Relaxed structures from a DFT study of the recoil ejection of HfCl(OH2) from the surface of amorphous HfO2 with 6.7 OH per nm², then modified (added HCl: 3.3 per nm²); 1 Cl, 1 O and 2 H as a whole

They can include metastable forms, forms that only their symmetry keeps from distorting, and reference structures, such as a clean host or a free molecule. Many lattices were held, and may come from another functional. Learned potentials proposed many of the starting structures, and made any amorphous part.

A slab (4 Cl, 18 H, 28 Hf and 63 O atoms), relaxed in r2SCAN with the first 49 atoms held:
113
Lattice="11.0452 0 0 -0.3012 10.8186 0 0 0 27.5" pbc="T T F"
H 3.936 6.808 2
O 4.147 7.473 2.655
H 0.503 1.544 3.021
H 2.618 3.776 3.006
O 1.034 0.885 3.479
O 1.971 3.436 3.627
H 6.892 8.544 3.691
O 1.544 9.102 3.869
O 9.528 8.735 4.066
Hf 3.057 7.979 4.209
H 4.377 10.627 4.22
O 2.018 6.307 4.3
O 4.565 9.685 4.311
O 6.901 8.257 4.61
Hf -0.088 9.996 4.558
O 10.165 4.413 4.75
Hf 2.333 1.742 4.914
O 4.261 1.958 4.916
Hf 1.026 4.792 4.981
H 6.879 6.044 4.958
O 9.872 0.572 5.287
O 6.962 5.309 5.578
O 7.571 2.533 5.751
Hf 8.725 8.243 5.782
O 1.72 0.124 5.932
Hf 5.617 9.168 6.042
O 1.548 3.061 6.13
Hf 8.717 4.309 6.109
O 3.958 7.954 6.117
Hf 5.618 2.347 6.356
O 9.403 6.454 6.389
O 10.53 9.066 6.431
O 5.564 0.263 6.567
Hf 8.797 1.012 6.78
O 7.66 9.826 6.836
O 0.983 5.385 6.872
O 5.046 4.194 6.951
O 6.887 7.56 6.973
O 9.74 2.813 7.215
Hf 6.206 5.764 7.69
O 1.466 8.172 7.661
Hf 0.733 10.249 7.7
Hf -0.152 6.857 7.828
Hf 0.517 3.438 7.92
O 7.726 4.499 7.956
O 4.279 2.079 8.061
O 6.846 1.814 8.203
Hf 3.387 7.977 8.179
O 5.192 9.052 8.168
O 9.99 0.165 8.227
O 0.998 1.485 8.327
O 4.173 6.155 8.372
O 10.297 5.059 8.607
O 2.778 10.173 8.569
Hf 5.252 0.346 8.659
O 9.384 8.107 8.743
Hf 4.023 3.922 8.814
Hf 7.343 8.726 8.759
O 2.049 4.054 9.19
O 6.807 6.881 9.449
Hf 7.445 3.199 9.599
O 5.777 4.371 9.603
O 6.689 10.474 9.579
O 0.446 9.841 9.712
Hf 10.752 1.057 9.941
O 0.412 6.896 9.944
O 8.833 1.759 10.181
O -0.054 3.129 10.171
O 3.003 8.089 10.289
O 4.408 0.16 10.539
O 3.832 2.766 10.606
Hf 10.219 5.139 10.579
Hf 10.044 8.583 10.648
Hf 2.275 10.147 10.612
O 8.264 4.722 10.808
O 7.964 8.759 10.83
O 1.599 1.15 10.974
O 6.467 1.962 10.975
Hf 1.854 3.237 11.137
H 5.72 4.986 11.12
H 4.703 8.016 11.155
Hf 7.928 0.298 11.266
O 9.623 10.52 11.29
O 3.245 5.12 11.368
Hf 1.973 6.676 11.376
Hf 7.384 6.758 11.381
O 9.441 6.829 11.509
O 5.526 8.103 11.679
O 0.776 5.026 11.805
Hf 4.778 1.625 11.934
O 5.845 5.464 12.005
O 0.898 8.549 11.964
H 5.59 9.037 11.993
O 5.953 10.721 12.53
O 3.069 2.959 12.918
H 0.865 8.882 12.873
O 0.451 2.694 13.035
H 10.689 2.13 13.097
Hf 4.191 4.857 13.148
O 3.004 6.755 13.177
Cl 2.957 10.576 13.175
O 5.46 3.123 13.303
H 6.423 3.235 13.345
Cl 8.623 1.551 13.417
H 0.202 3.535 13.445
H 6.156 10.6 13.469
H 2.629 2.686 13.739
Cl 7.641 7.578 13.799
H 2.969 7.325 13.952
H 6.214 6.503 14.407
O 5.453 5.872 14.592
Cl 3.019 4.579 15.347
H 5.174 5.883 15.517
